Simulation summary

| compound | case | theory | remark | electric quadrupole coupling constant C_Q of the O-17 nucleus [MHz] |
|---|---|---|---|---|
| amorphous InGaZnO<sub>4</sub> generated with a cooling rate of 3 K/ps | O atom (bonded to 1 In, 1 Ga and 2 Zn; 2.90 Å from the defect) at an O vacancy holding one H (charge +1; as H on metal; the missing O was bonded to 3 Ga; nearest metals Ga at 1.6 Å, Ga at 2.1 Å, Ga at 2.7 Å, Ga at 2.8 Å and In at 3.3 Å) | HSE06 on r²SCAN geometries | such values missed their lab check; a learned potential made the glass; includes a lasting rearrangement of the glass | -2.67 |